Simulation summary

According to rVV10, SnTe (P2$_{1}$/m, no. 11) has a mean Te-site bond distance (CN = 3) of 3.146 Å.
According to r2SCAN+rVV10, NbTe$_{6}$W$_{2}$ (Cm, no. 8) has a mean Te-site bond distance (CN = 3) of 2.746 Å.
According to r2SCAN+D3(BJ), HfTe$_{8}$TiZr$_{2}$ (C2, no. 5) has a mean Te-site bond distance (CN = 3) of 2.863 Å.
At the r2SCAN+D3(BJ) level, NbSn$_{2}$Te$_{6}$ (C2/m, no. 12) shows a mean Te-site bond distance (CN = 3) of 2.916 Å.